Computed values

## alpha-quartz SiO2, complex formed by zirconium on the silicon site and germanium on the silicon site, spin state with total moment 0 μB for defect charge 0 and 1 μB for defect charge -1
HSE06 results
remark: the same atoms are lower as another defect; the pair isn't bound at some charges
generalised configuration coordinate offset ΔQ between the 0 and -1 charge states: 8.91 amu^½ Å
maximum atomic displacement between charge states 0 and -1: 0.80 Å

## interstitial H near the interface of amorphous Al2O3 on ZnO(11-20), distance to interface 2 = 4.2 Å, in a-Al2O3, CN(O) = 1 at q = +1, CN(Al) = 1 at q = -1
HSE06 results
remark: one site in one model; one charge is only metastable; includes a wider rearrangement of the stack; not converged with the cell's size; this method missed its lab check; includes rebonding
mass-weighted structural difference between the equilibrium geometries in charge states +1 and -1: 16.7 amu^½ Å

## c-In2O3, silver on the indium site, at the In site with 6 O neighbors (average distance 2.18 Å), spin moment 0 μB in the +2 charge state and 1 μB in the +1 charge state
HISS results
generalised configuration coordinate offset ΔQ between the +2 and +1 charge states: 2.07 amu^½ Å
maximum atomic displacement between charge states +2 and +1: 0.24 Å

## 4H-SiC (P63mc), Ge on Si's site next to Ti on Si's site, on the hexagonal site of Si and the quasi-cubic site of Si, net spin 0 μB at charge 0 and 1 μB at charge -1
r²SCAN results
remark: the pair isn't bound at some charges; one charge would lose its carrier to a band
generalised configuration coordinate offset ΔQ between the 0 and -1 charge states: 0.96 amu^½ Å
maximum atomic displacement between charge states 0 and -1: 0.10 Å

## ZnO, molybdenum on the zinc site, spin state with total moment 1 μB for defect charge +3 and 2 μB for defect charge +2
r²SCAN results
generalised configuration coordinate offset ΔQ between the +3 and +2 charge states: 2.62 amu^½ Å
maximum atomic displacement between charge states +3 and +2: 0.18 Å

## baddeleyite-type HfO2, complex formed by aluminum on the hafnium site and aluminum on the hafnium site, spin state with total moment 1 μB for defect charge +1 and 0 μB for defect charge 0
DD-r2SCAN results
remark: the same atoms are lower as another defect
generalised configuration coordinate offset ΔQ between the +1 and 0 charge states: 3.59 amu^½ Å
maximum atomic displacement between charge states +1 and 0: 0.14 Å

## β-Ga2O3, complex formed by a gallium vacancy and calcium on the gallium site, at Ga sites with 4 O neighbors (average 1.84 Å) and 6 O neighbors (average 2.00 Å), spin moment 1 μB in the -1 charge state and 0 μB in the -2 charge state
HSE06 results
remark: one charge is never the lowest (negative U)
generalised configuration coordinate offset ΔQ between the -1 and -2 charge states: 3.85 amu^½ Å
maximum atomic displacement between charge states -1 and -2: 0.43 Å

## zinc-blende ZnS, phosphorus on the sulfur site, spin state with total moment 0 μB for defect charge +1 and 1 μB for defect charge 0
HISS results
generalised configuration coordinate offset ΔQ between the +1 and 0 charge states: 10.16 amu^½ Å
maximum atomic displacement between charge states +1 and 0: 0.86 Å

## β-Si3N4, complex formed by a nitrogen vacancy and hafnium on the silicon site, 3-fold Si-coordinated N site, mean distance 1.73 Å, total magnetic moment 0 μB for q = -1 and 1 μB for q = -2, metastable configuration for q = -2
HSE06 results
generalised configuration coordinate offset ΔQ between the -1 and -2 charge states: 1.38 amu^½ Å
maximum atomic displacement between charge states -1 and -2: 0.08 Å

## zircon-type HfSiO4, zinc on the hafnium site, spin state with total moment 1 μB for defect charge -1 and 0 μB for defect charge -2
r²SCAN results
remark: one charge is never the lowest (negative U); less sure for a partly filled level
generalised configuration coordinate offset ΔQ between the -1 and -2 charge states: 1.57 amu^½ Å
maximum atomic displacement between charge states -1 and -2: 0.11 Å

## GaN, complex formed by an interstitial fluorine atom and a gallium vacancy, spin state with total moment 1 μB for defect charge -1 and 0 μB for defect charge -2
HSE06 results
generalised configuration coordinate offset ΔQ between the -1 and -2 charge states: 1.98 amu^½ Å
maximum atomic displacement between charge states -1 and -2: 0.23 Å

## anatase (TiO2), bismuth on the titanium site, spin state with total moment 0 μB for defect charge +1 and 1 μB for defect charge 0
DD-r2SCAN results
remark: one charge is never the lowest (negative U)
generalised configuration coordinate offset ΔQ between the +1 and 0 charge states: 1.45 amu^½ Å
maximum atomic displacement between charge states +1 and 0: 0.12 Å